{"formula": "C₅N₄", "sg": "R3c", "xc": "r²SCAN+rVV10", "atomic volume [A^3/atom]": 13.5}
{"formula": "KO₃Ru", "sg": "Pm3̄m", "xc": "r2SCAN", "electronic DOS in a window of about ±0.2 eV centered on the Fermi energy [states/eV per atom]": 0.735, "G_VRH [GPa]": 107.8, "aggregate Young's modulus Y (VRH) [GPa]": 272.6, "elastic stiffness c11 [GPa]": 343.6, "elastic stiffness c12 [GPa]": 117.5, "elastic stiffness c44 [GPa]": 104.5}
{"formula": "P₃SSc₄", "sg": "Cmmm", "xc": "LDA", "remark": "doubtful: it includes the strain energy of another functional's geometry", "formation energy per atom [eV atom⁻¹]": -1.77}
{"formula": "B₂MgSe₄", "sg": "I4/m", "xc": "B3LYP", "atomic volume [A^3/atom]": 22.2}
{"formula": "Cd₄PbSe₂Te₃", "sg": "I4̄m2", "xc": "HSE06", "calculated electronic band gap [eV]": 1.38}
{"formula": "Ag₃Zn₈", "sg": "C2/m", "xc": "r2SCAN", "lowest Γ-point phonon frequency excluding acoustic modes (imaginary reported as negative) [1/cm]": 58.96}
{"formula": "Co₅Mo₂Ni₄W", "sg": "Pmm2", "xc": "PBEsol", "formation energy per atom [eV atom⁻¹]": -0.03}
{"formula": "LuO₃V perovskite", "case": "at 10 GPa", "xc": "PBEsol", "net magnetic moment μ [μ_B/atom]": 0.40}
{"formula": "1T-Se₂Zr", "case": "at 0.5 GPa", "xc": "LDA", "elastic stiffness c44 [GPa]": 17.75, "Voigt-Reuss-Hill Poisson ratio ν_VRH": 0.216}
{"formula": "AlNi₆Zr", "sg": "P4/mmm", "xc": "r2SCAN", "atomic volume [A^3/atom]": 11.9}
{"formula": "La3Pt3Bi4", "sg": "I-43d", "case": "+1% biaxial strain in the (001) plane", "xc": "r2SCAN", "volumetric mass density [g/cm3]": 11.31, "mean nearest-neighbour distance [Å]": 2.940, "minimum first-shell distance around Bi [Å]": 2.858, "longest Bi bond length in the first coordination shell [Å]": 2.879, "strain perpendicular to the (001) plane [%]": -1.119}
{"formula": "Al₂Mg₃P₄", "sg": "C2/c", "case": "at 6 GPa", "xc": "r2SCAN", "reciprocal of the direction-averaged inverse hole effective mass [m0]": 0.477}
{"formula": "CdCoCsH₆", "sg": "P312", "case": "at 12 GPa", "xc": "PBEsol", "m_e* [m0]": 0.86}
{"formula": "C₈H₄As₂", "sg": "P2₁/c", "case": "at 2 GPa", "xc": "HSE06+D3", "remark": "without LO-TO splitting", "top zone-centre optical mode [1/cm]": 3212}
{"formula": "Be₅Cd₃S₄Se₄", "sg": "P3m1", "case": "at 4 GPa", "xc": "r²SCAN+D4", "calculated lowest direct bandgap [eV]": 1.120}
{"formula": "Al₃Co₂PdZr₃", "sg": "P6̄2m", "xc": "r2SCAN", "electronic DOS in a window of about ±0.2 eV centered on the Fermi energy [states/eV per atom]": 0.509}
{"formula": "ZnIn2SnSb4", "sg": "Pmm2", "xc": "PBEsol", "atomic volume [A^3/atom]": 32.9}
{"formula": "Ge₃LaMg₄", "sg": "P4/mmm", "xc": "PET-OMat-S (machine-learned potential)", "G_VRH [GPa]": 28.06, "aggregate Young's modulus Y (VRH) [GPa]": 71.81, "elastic stiffness c11 [GPa]": 102.6, "elastic stiffness c12 [GPa]": 25.48, "elastic stiffness c13 [GPa]": 39.62, "elastic stiffness c33 [GPa]": 75.51}
{"formula": "O₆SSrZr", "sg": "P312", "xc": "PBEsol", "formation energy per atom [eV atom⁻¹]": -2.27}
{"formula": "ordered Cd₀.₂₅Hg₀.₂₅Zn₀.₅S", "sg": "C2", "xc": "PET-OMAD-S (machine-learned potential)", "atomic volume [A^3/atom]": 21.9}
{"formula": "Ba2YInAg2S2Se4", "sg": "C2/m", "case": "+0.75% uniaxial strain along [100]", "xc": "HSE06", "longest S bond length in the first coordination shell [Å]": 3.142, "⟨ε_⊥⟩ [%]": -0.174}
{"formula": "CdMg₄S₆Zn", "sg": "P2/m", "case": "at 4 GPa", "xc": "optB88-vdW", "reciprocal of the direction-averaged inverse hole effective mass [m0]": 0.784}
{"formula": "AuLa₂LiO₂Se₂", "sg": "P4̄m2", "xc": "PBEsol", "elastic stiffness c13 [GPa]": 52.54, "elastic stiffness c33 [GPa]": 88.69, "elastic stiffness c44 [GPa]": 28.34, "Voigt-Reuss-Hill Poisson ratio ν_VRH": 0.301, "v_L (polycrystal) [km/s]": 4.021, "v_t (polycrystal) [km/s]": 2.145}
{"formula": "ZnTlN3O6", "sg": "R3", "case": "on the lattice of CdTlN3O6", "xc": "vdW-DF-cx", "remark": "doubtful", "reciprocal of the direction-averaged inverse hole effective mass [m0]": 1.685}
{"formula": "NNb", "sg": "Cmcm", "xc": "RPA@r²SCAN", "formation energy per atom [eV atom⁻¹]": -1.05, "measured": "NNb (phase not stated): formation enthalpy = -237.42 kJ/mol (298 K)"}
{"formula": "MgTaOs2", "sg": "P4/mmm", "xc": "PBEsol+SOC", "atomic volume [A^3/atom]": 15.3}
{"formula": "FrCsNaSb", "sg": "P-3m1", "xc": "B1WC", "atomic volume [A^3/atom]": 45.0}
{"formula": "Au₂In₄Sn", "sg": "I4mm", "case": "-1.2% uniaxial strain along [001]", "xc": "PBEsol", "electronic DOS in a window of about ±0.2 eV centered on the Fermi energy [states/eV per atom]": 0.428, "strain energy per atom [meV per atom]": 0.436, "axial stress under uniaxial loading (tensile positive) [GPa]": -0.446}
{"formula": "AlIrSrTi", "sg": "F4̄3m", "xc": "LDA", "Voigt-Reuss-Hill Poisson ratio ν_VRH": 0.430}
{"formula": "TiGa2", "sg": "Cmmm", "case": "-2.4% uniaxial strain along [010]", "xc": "PBEsol+DMFT", "largest screened d-shell local moment in the paramagnetic phase [Bohr magnetons]": 0.116, "largest instantaneous d-shell moment m_inst [Bohr magnetons]": 1.632, "effective mass enhancement": 1.144}
{"formula": "CaPdAgSi2", "sg": "I-4m2", "xc": "WC", "atomic volume [A^3/atom]": 17.9}
{"formula": "C₂GaSiZr₄", "sg": "P6̄m2", "xc": "SevenNet-l3i5 (machine-learned potential)", "formation energy per atom [eV atom⁻¹]": -0.78}